DFT results

Within PBE+D3, Ca2PI (R-3m) ([11-20] axis strained uniaxially by +2.4%) (remark: doubtful) is found to have an electron effective mass of 0.46 electron masses.

Within GLLB-SC, ZrSiC2 (P6_3mc) (-3% (0001) biaxial strain, out-of-plane dimension fixed) is found to have an electron effective mass of 0.48 electron masses.